Simulation summary

| formula | symmetry | theory | result |
|---|---|---|---|
| Nd3Fe5O12 | Ia-3d | r2SCAN+U | net magnetisation without the 4f contribution 5 μB per formula unit; magnetization μ₀M without 4f moments 0.23 T |
| NdCo5P3 | Pnma | DFT-r2SCAN | net magnetisation without the 4f contribution 0.00 μB per formula unit |
| Sr2HoOsO6 | C2/m | DFT-r2SCAN | net magnetisation without the 4f contribution 0.00 μB per formula unit |
| Ba2HoOsO6 | Fm-3m | DFT-r2SCAN | net magnetisation without the 4f contribution 0.00 μB per formula unit |
| Rb2PmPuO6 | Fm-3m | DFT-r2SCAN | net magnetisation without the 4f contribution 0.00 μB per formula unit |
| Er3AmS6 | P2_1/m | DFT-r2SCAN | net magnetisation without the 4f contribution 6 μB per formula unit; magnetization μ₀M without 4f moments 0.30 T |
| Tl3Tm3NpS8 | R-3m | r2SCAN+rVV10 | net magnetisation without the 4f contribution 0.00 μB per formula unit |
| Dy2Co(SO4)2(TeO3)2 | P-1 | r2SCAN+U | net magnetisation without the 4f contribution 3 μB per formula unit; magnetization μ₀M without 4f moments 0.12 T |
| HoCo4B | P6/mmm | DFT-r2SCAN | net magnetisation without the 4f contribution 4.48 μB per formula unit; magnetization μ₀M without 4f moments 0.72 T; spin polarization P at E_F (%, excl. 4f moments) -29 |
| TbCo9Si4 | I4/mcm | DFT-r2SCAN | net magnetisation without the 4f contribution 10.05 μB per formula unit; magnetization μ₀M without 4f moments 0.69 T; spin polarization P at E_F (%, excl. 4f moments) 58 |
| Pr2Fe17C3 | R-3m | DFT-r2SCAN | net magnetisation without the 4f contribution 42.17 μB per formula unit; magnetization μ₀M without 4f moments 1.73 T; spin polarization P at E_F (%, excl. 4f moments) 28 |
| Pr4CoBr5 | C2/m | r2SCAN+rVV10 | net magnetisation without the 4f contribution 0.00 μB per formula unit |
| Cs3Ho3NpS8 | R-3m | r2SCAN+rVV10 | net magnetisation without the 4f contribution 3 μB per formula unit; magnetization μ₀M without 4f moments 0.078 T |
| Nd2Co(SO4)2(TeO3)2 | P-1 | r2SCAN+U | net magnetisation without the 4f contribution 3 μB per formula unit; magnetization μ₀M without 4f moments 0.11 T |
| Sm2Co17H3 | R-3m | DFT-r2SCAN | net magnetisation without the 4f contribution 27.37 μB per formula unit; magnetization μ₀M without 4f moments 1.30 T; spin polarization P at E_F (%, excl. 4f moments) -63 |
| Tm3Mn3Ga2Si | P-62m | DFT-r2SCAN | net magnetisation without the 4f contribution 0.00 μB per formula unit |